formula	space group	case	theory	energy of formation [eV]
Rb2ThSnS4	P2/m	neutral Rb vacancy (site 1 of 2), 32-atom cell, from the pure elements	MACE-MPA-0 (machine-learned potential)	1.58